{"compound": "cubic Na3SbSe4", "space_group": "I-43m", "system": "-1.2% biaxial strain in the (001) plane", "method": "GGA-PBE", "remark": "doubtful", "static dielectric constant": 14.2}